Simulation summary

r2SCAN+U+rVV10 run on NaMnCl4 (space group #15) finished: conduction-band effective mass = 6.00 m₀